- Nb (space group Im-3m), Rh migration by the interstitial mechanism: r2SCAN meta-GGA Bader charge on Rh in the most stable configuration -1.51 e, μ(Rh) in the lowest-energy state 0 μ_B, ground-state relaxation volume 23.1 Å3, nearest rhodium-niobium separation in the lowest-energy state 2.32 Å
- cubic TaC (space group #225), rhodium diffusion by exchange with a vacancy, occupying the C lattice site, associated with a missing C atom: r2SCAN meta-GGA QTAIM (Bader) net atomic charge of Rh at the saddle point -1.12 e, local magnetic moment on Rh in the transition state 0 μ_B, relaxation volume at the saddle point 16.5 Å3, shortest Rh–C separation in the transition-state geometry 2.04 Å, shortest Rh–Ta separation in the transition-state geometry 2.42 Å
- MoP (space group P-6m2), Rh migration by the interstitial mechanism: r2SCAN meta-GGA Bader charge on Rh in the most stable configuration -0.91 e, μ(Rh) in the lowest-energy state 0 μ_B, ground-state relaxation volume 20.5 Å3, nearest rhodium-phosphorus separation in the lowest-energy state 2.12 Å, nearest rhodium-molybdenum separation in the lowest-energy state 2.61 Å
- TaN (space group P-62m), Rh migration by the interstitial mechanism: r2SCAN meta-GGA Bader charge on Rh in the most stable configuration -0.98 e, μ(Rh) in the lowest-energy state 0 μ_B, ground-state relaxation volume 19.8 Å3, nearest rhodium-nitrogen separation in the lowest-energy state 2.12 Å, nearest rhodium-tantalum separation in the lowest-energy state 2.30 Å